Calculated properties

monoclinic zirconium dioxide, Nb_Zr-F_i complex, charge +1, spin 1/2, about C1 symmetry, nucleus: Zr with 7 O at 2.05 to 2.28 Å, 3.03 Å from the atom with the most spin by PBEsol on HSE06 geometries (remark: a lower, rearranged state exists; the isotropic part lacks core polarization) → ⁹¹Zr anisotropic hyperfine coupling constant b (A∥ = a + 2b) 0.11 MHz
single Ca atom on free-standing monolayer 1H-MoTe2 with one Te of the top layer substituted by O by r2SCAN+rVV10 (remark: this method missed its lab check) → depth of the deepest binding site below the free-atom energy (positive if bound) 3.06 eV, energy at the penetration transition state, referenced to the free atom 0.45 eV, formation energy at the most stable site, referenced to bulk Ca -0.83 eV, saddle-point energy for Ca permeation through the sheet, relative to bulk Ca 2.68 eV, energy change from an adatom on the pristine sheet to the most stable site -1.67 eV, transition-state energy for passing through the sheet, relative to an adatom on the pristine sheet 1.84 eV
F-43m CdTe host with nitrogen incorporated at 6.25% of the tellurium lattice positions (9.0×10²⁰ cm⁻³), periodic doping, neutral charge state, lattice vectors held at pristine r2SCAN+rVV10 values, SOC off by TASK on r2SCAN geometries (remark: the same calculation in HSE06 missed its lab check) → theoretical hole-induced band gap change in the pristine host (jellium model, equal carrier density) 0.033 eV, increase in the optical gap ΔEg,opt (undoped host, equal hole density in jellium) 0.394 eV, optical mass m_opt with the acceptors replaced by host atoms and jellium at the same hole count 0.646 m₀, unscreened ħω_p (undoped host, same hole concentration in jellium) 1.39 eV
aqueous reaction TaO(OH)2-NHTaO(OH)2 + F⁻ (Ta–N cleavage, cluster model of an oxidized Ta nitride surface), 3 added explicit waters, c(etchant) = 1 mol/L, via initial addition of the new group to the metal by r2SCAN-D4/SMD//B3LYP-D4 (remark: this method missed its lab check; the metal has fewer neighbors than in many solids, so may react far more easily than its film; the metal may hold too few waters; ωB97M-V's barriers on metals are below measured ones; forms with a further bridge, which can be much lower, were left out) → Gibbs free energy of activation ΔG‡ at 25 °C for the greatest climb from the reactants or any previously reached minimum 35.6 kJ mol⁻¹, log10 of the per-bond transition state theory rate in s⁻¹ at 25 °C in 1 M etchant 6.6
H_i in a-In-Hf-O (In:Hf = 5:1), 155-atom supercell, sample 6 by DFT (r2SCAN) (remark: a learned potential made the glass; not checked against measurements; the RPA puts such levels lower in energy; the trap may ionise in a larger cell) → CTL (+1/-1) depth from the CBM, most stable site at each charge -0.93 eV
gas-phase protolysis TiCpCl3 + HI → TiCpCl2I + HCl by ωB97X-D3(BJ) → ΔS_rxn at 298 K and 1 bar -6.5 J/(mol K), vibrational zero-point term in ΔrH 2.2 kJ mol⁻¹
Ru2Si (Pnma, #62), freestanding [010]-oriented nanowire, 0.61 nm in diameter,, 9 atoms per unit cell, composition Ru6Si3 by RPBE on rescaled r2SCAN geometries → maximum magnetic moment per atomic site 1.27 μB, minimum local magnetic moment (negative if antiparallel to the largest) -0.02 μB, Σμ_i over all atoms in the 9-atom cell 3.75 μB
gaseous Si(CH2tBu)Cl3, name: trichloro(neopentyl)silane by G0W0@ωB97X-D3(BJ)//ωB97X-D3(BJ) → ionization energy of occupied level 1, counted from the highest, degenerate levels grouped 11.0 eV, ionization energy of occupied level 2, counted from the highest, degenerate levels grouped 11.7 eV, ionization energy of occupied level 3, counted from the highest, degenerate levels grouped 11.8 eV, ionization energy of occupied level 4, counted from the highest, degenerate levels grouped 12.1 eV, ionization energy of occupied level 5, counted from the highest, degenerate levels grouped 12.2 eV, ionization energy of occupied level 6, counted from the highest, degenerate levels grouped 12.5 eV
molybdenum phosphide (MoP) (P-6m2, #187), bound N–vacancy pair, with the vacancy on the P site,, N coordinated by 6 Mo by RPBE on rescaled r2SCAN geometries (remark: not checked against measurements) → Eb of interstitial N to the vacancy (no ZPE, Eb > 0 for attraction) 3.23 eV, N–vacancy binding energy (relative to interstitial N, positive for attraction, with r2SCAN ZPE correction) 3.30 eV
Cl in fcc Rh: grain-boundary diffusion, Σ9 (114)[1-10] symmetric tilt by DFT (PBEsol) (remark: the same calculation in r2SCAN missed its lab check) → activation enthalpy of diffusion in the [1-10] direction, including any defect formation enthalpy 1.80 eV, activation enthalpy of diffusion in the [22-1] direction, including any defect formation enthalpy 2.55 eV
the reactant complex of the gas-phase oxidative addition IrCl(CO)2 + CH4 → IrH(CH3)Cl(CO)2, singlet by PBE0-D3(BJ)//ωB97X-D3(BJ) (remark: not checked against measurements) → enthalpy minus the summed enthalpies of the isolated reactants, all at 298 K -34.0 kJ mol⁻¹
the reaction ScCp2Cl* → ScCp2* + Cl* on Al/Sc-terminated Al3Sc(111) precovered with 10.3 Sc per nm², 2.03 nm² cell by rev-vdW-DF2 (remark: this method missed its lab check on clean surfaces' barriers; the program warned about an electronic state) → transition-state energy referenced to the vapour-phase reactant -3.18 eV